DFT results

| compound | theory | remark | d$_{TS}$(Al-I), breaking bond [Å] | TS imaginary mode frequency with a frozen slab (absolute value) [cm⁻¹] | q$_{ads}$(TS), net Bader charge [e] | ZPE correction to E$_{a}$,fwd [eV] |
|---|---|---|---|---|---|---|
| the reaction AlBr2I* → AlBr2* + I* on Al-terminated Al3Ta(110) | rev-vdW-DF2 | - | 4.92 | 18 | -1.10 | 0.00 |
| reaction Al(CH3CH(CH2)CH3)I2* → Al(CH3CH(CH2)CH3)I* + I* on Al-terminated θ-CuAl2(001) | rev-vdW-DF2 | - | 3.52 | 47 | -1.18 | -0.02 |
| AlH(CH$_{3}$)$_{2}$I(a) → AlH(CH$_{3}$)$_{2}$(a) + I(a) on the Al-terminated (110) face of Al$_{3}$Ti | rev-vdW-DF2 | the path may not begin at the reactant's pose | 3.20 | 25 | -1.65 | -0.03 |
| reaction AlCpI2* → AlCpI* + I* on Al/Sc-terminated Al3Sc(111) | rev-vdW-DF2 | - | 3.22 | 19 | -0.97 | -0.01 |
| AlHI$_{2}$(ads) → AlHI(ads) + I(ads) on the Cu(111) surface | rev-vdW-DF2 | - | 3.74 | 40 | 0.28 | -0.01 |
| the reaction AlCl3I* → AlCl3* + I* on Al-terminated γ-TiAl(110) | rev-vdW-DF2 | - | 2.77 | 69 | -1.18 | -0.01 |